First-principles data

formula  symmetry  case  theory  result
Pb2CdTe3  P-3m1  neutral Cd vacancy, 24-atom cell, from the pure elements  LDA  formation energy 1.54 eV
Sc4CSeS2  I4/mmm  -  PBEsol  elastic Debye temperature 547.8 K